Crystal; Symmetry; System; Functional; Result
AlZn₂CaSi; Imm2; -; r²SCAN; "electrical resistivity along the a axis at 300 K 8.7 μΩ-cm; ρ (I ∥ b) at 300 K 9.7 μΩ-cm; c-axis resistivity at 300 K 33 μΩ-cm"
C₄H₅LiO₆; P2₁; CB electrons; HSE06 with spin–orbit coupling; "peak thermoelectric power factor per relaxation time at 300 K 19 ×10¹⁰ W/(m K² s); peak thermoelectric power factor per relaxation time at 600 K 20 ×10¹⁰ W/(m K² s); peak thermoelectric power factor per relaxation time at 900 K 17 ×10¹⁰ W/(m K² s)"
K₂CaSi₂O₈C; P6₃22; -; r²SCAN; "square root of the c-axis mean-square displacement (MSD) of K at 298 K 0.111 Å; √⟨u_⊥c²⟩ of K at 298 K 0.117 Å; square root of the c-axis mean-square displacement (MSD) of Ca at 298 K 0.082 Å; √⟨u_⊥c²⟩ of Ca at 298 K 0.088 Å; square root of the c-axis mean-square displacement (MSD) of Si at 298 K 0.078 Å; √⟨u_⊥c²⟩ of Si at 298 K 0.074 Å"
Nb₂Li₆O₇; P1̄; -; r²SCAN; theoretical smallest direct band-gap energy E_g,dir 0.57 eV